Computed values

trigonal SnO₂ (P3₁21), (0001) surface plane, film thickness 8.3 Å / r²SCAN / E_vac − E_CBM 5.44 eV; vs experimental value: SnO2 (P42/mnm): electron affinity = 4.8 eV
delafossite CuLaO₂, (112̄0) surface plane, film thickness 7.6 Å / GGA-PBEsol / E_vac − E_CBM 1.55 eV
trigonal Ca₂NCl (P3̄m1), (112̄0) surface plane, film thickness 7.2 Å / GGA-PBE / E_vac − E_CBM 1.76 eV
orthorhombic AlGaInSb₃ (Imm2), (100) surface plane, film thickness 4.4 Å / GGA-PBE / E_vac − E_CBM 3.94 eV
orthorhombic In₅P₃As₂ (Imm2), (100) surface plane, film thickness 6.4 Å / GGA-PBE / E_vac − E_CBM 4.45 eV
tetragonal AgI, 2D slab, layer count 2 / HSE / E_vac − E_CBM 3.50 eV
Pt₂Hf₂Se₃S₅, 2D slab / r2SCAN+rVV10 / E_vac − E_CBM 4.82 eV
orthorhombic Ge₂N₂O (Cmc2₁), (010) surface plane, film thickness 11.7 Å / GGA-PBE / E_vac − E_CBM 4.98 eV
cubic BP, (110) surface plane, film thickness 11.2 Å / AM05 / E_vac − E_CBM 5.28 eV
tetragonal GaNaSe₂ (I4/mcm), (101) surface plane, film thickness 4.9 Å / PBE0@PBE / E_vac − E_CBM 1.97 eV
CdZnSSe (R3m), (11-20) surface, 12.0 Å film / PBE+D3(BJ) / E_vac − E_CBM 4.12 eV
monoclinic Sn₂S₃Se (Cm), 2D slab, layer count 1 / HSE06@PBE (remark: doubtful) / E_vac − E_CBM 4.95 eV
SnS2, sheet / PBE+D3 / E_vac − E_CBM 5.45 eV
monoclinic AlSc₂YN₄ (C2/m), (010) surface plane, film thickness 8.0 Å / HSE / E_vac − E_CBM 2.10 eV
hexagonal Li₃P, (101̄0) surface plane, film thickness 7.3 Å / HSE / E_vac − E_CBM 3.05 eV
ScAlN2 (P4/mmm), (110) surface, 17.2 Å film / PBE0 / E_vac − E_CBM 1.61 eV
SnGeS2 (Pmc21), sheet, 1 layer / HSE06@PBE (remark: doubtful) / E_vac − E_CBM 2.88 eV
tetragonal BiLaO₂I₂ (P4mm), 2D slab, layer count 1 / PBE+D4 (remark: doubtful) / E_vac − E_CBM 4.70 eV
rhombohedral Li₂HCl (R3̄m), (112̄0) surface plane, film thickness 8.3 Å / GGA-PBEsol / E_vac − E_CBM 1.79 eV
trigonal GaAgSeTe (P3m1), (112̄0) surface plane, film thickness 7.7 Å / GGA-PBEsol (remark: doubtful: the cells may differ in a second way, such as a distortion that only some of them made, so their differences needn't come from the stated change) / E_vac − E_CBM 4.35 eV
AlYO₃, (112̄0)-oriented film, ca. 8 Å thick, in the ordered crystal's own setting, outermost O sites occupied by Se / r²SCAN / E_vac − E_CBM 4.27 eV
orthorhombic AlGa₂As₃ (Imm2), (010) surface plane, film thickness 12.2 Å / vdW-DF-C09 / E_vac − E_CBM 4.07 eV
trigonal CO₂ (P3₁21), (0001) surface plane, film thickness 7.7 Å / GGA-PBE / E_vac − E_CBM 3.98 eV
HfNF (Pmn21), (100) surface, 5.0 Å film / GGA-PBE / E_vac − E_CBM 3.67 eV
tetragonal CuLiBr₂ (P4̄m2), 2D slab, layer count 4 / PBE+D3(BJ)+SOC / E_vac − E_CBM 3.47 eV
monoclinic TaAlO₄ (C2/m), (110) surface plane, film thickness 3.6 Å / LAK / E_vac − E_CBM 2.95 eV
rhombohedral GaS (R3m), 2D slab, layer count 4 / PBE+D4 (remark: doubtful) / E_vac − E_CBM 3.95 eV
InN, (11-20) film, about 7 Å thick, with Al for the outermost In / GGA-PBE / E_vac − E_CBM 4.40 eV
monoclinic AlGaYN₃ (P2₁), (100) surface plane, film thickness 10.2 Å / HSE06@PBE / E_vac − E_CBM 1.65 eV
B4N3P (Cm), (010) surface, 6.8 Å film / r²SCAN / E_vac − E_CBM 4.25 eV
lautite (CuAsS), (100) surface plane, film thickness 16.9 Å / BLYP / E_vac − E_CBM 3.96 eV
BaCeO3 (Pnma), (001) surface, 9.3 Å film / r²SCAN / E_vac − E_CBM 3.12 eV